Simulation summary

orthorhombic Ni₂GeSi(010) slab (space group Pmn2₁), 10.7 Å film; PBE; surface energy per unit area: 1.6 J m-2
InAlAsSb (space group R3m), (11-20) surface, 4.4 Å film; PBE; surface energy per unit area: 0.4 J m-2
orthorhombic WMo(001) slab (space group Imma), 13.5 Å film; PET-OMat-S (machine-learned potential); surface energy per unit area: 3.0 J m-2
anti-CdI2-type CTa₂(112̄0) slab, 4.6 Å film; PET-OMAD-S (machine-learned potential); surface energy per unit area: 3.5 J m-2